Calculated properties

a search for surface states (r2SCAN) predicts that SrCaGe (Pnma) (remark: may differ on a face or cut of like energy) has a theoretical surface Eg with a semi-local functional of 0.39 eV.
a search for surface states (r2SCAN+rVV10) gives SrAg2SiS4 (I222) (remark: may differ on a face or cut of like energy) a theoretical surface Eg with a semi-local functional of 1.08 eV.
a search for surface states (r2SCAN) predicts that CuTaO3 (C2/m) (remark: may differ on a face or cut of like energy) has a theoretical surface Eg with a semi-local functional of 0.90 eV.
a search for surface states (r2SCAN) predicts that Sn6GeO8 (F-43m) (remark: a learned potential puts a cut that couldn't be used 0.30 J/m² lower) has a theoretical surface Eg with a semi-local functional of 1.75 eV.
a search for surface states (r2SCAN) predicts that ZnBeO2 (I-42d) (remark: may differ on a face or cut of like energy) has a theoretical surface Eg with a semi-local functional of 3.25 eV.
a search for surface states (r2SCAN) predicts that clinopyroxene CaMgGe2O6 (remark: may differ on a face or cut of like energy) has a theoretical surface Eg with a semi-local functional of 3.75 eV.
a search for surface states (r2SCAN+rVV10) gives HgZn4S5 (R3m) a theoretical surface Eg with a semi-local functional of 1.31 eV.
a search for surface states (r2SCAN+rVV10) predicts that Ag2GeTe2Se (Cmc21) has a theoretical surface Eg with a semi-local functional of 0.18 eV.
a search for surface states (r2SCAN) gives BaCdP (C2/m) a theoretical surface Eg with a semi-local functional of 0.64 eV.
a search for surface states (r2SCAN) gives Cd2SnSiP4 (I-4) (remark: may differ on a face or cut of like energy) a theoretical surface Eg with a semi-local functional of 1.10 eV.
a search for surface states (r2SCAN) predicts that Ag2SiP2 (I-42d) (remark: may differ on a face or cut of like energy) has a theoretical surface Eg with a semi-local functional of 0.42 eV.
a search for surface states (r2SCAN) gives MgBeS2 (I-42d) (remark: may differ on a face or cut of like energy) a theoretical surface Eg with a semi-local functional of 3.63 eV.
a search for surface states (r2SCAN+rVV10) gives Ag2CdGeS4 (I-4) (remark: a learned potential puts a cut that couldn't be used 0.11 J/m² lower) a theoretical surface Eg with a semi-local functional of 1.25 eV.
a search for surface states (r2SCAN) predicts that SrCaSn (Pnma) (remark: may differ on a face or cut of like energy) has a theoretical surface Eg with a semi-local functional of 0.60 eV.
a search for surface states (r2SCAN+rVV10) gives BiInSe (Pnma) (remark: may differ on a face or cut of like energy) a theoretical surface Eg with a semi-local functional of 0.80 eV.
a search for surface states (r2SCAN) predicts that GaV3O9 (P21/m) (remark: a learned potential puts a cut that couldn't be used 0.18 J/m² lower; the crystal distorts in a learned potential) has a theoretical surface Eg with a semi-local functional of 0.86 eV.
a search for surface states (r2SCAN) gives Bi3TaO7 (C2221) (remark: may differ on a face or cut of like energy; the crystal distorts in a learned potential) a theoretical surface Eg with a semi-local functional of 2.15 eV.
a search for surface states (r2SCAN) predicts that YAlO3 (yttrium monoaluminate) (Pnma) (remark: may differ on a face or cut of like energy) has a theoretical surface Eg with a semi-local functional of 4.19 eV.
a search for surface states (r2SCAN+rVV10) predicts that Ag2MgSiTe4 (I-4) (remark: a learned potential puts a cut that couldn't be used 0.07 J/m² lower) has a theoretical surface Eg with a semi-local functional of 0.84 eV.
a search for surface states (r2SCAN+rVV10) predicts that CuPt-ordered InGaP2 (remark: may differ on a face or cut of like energy) has a theoretical surface Eg with a semi-local functional of 1.11 eV.
a search for surface states (r2SCAN) gives pyrite platinum diphosphide a theoretical surface Eg with a semi-local functional of 0.19 eV.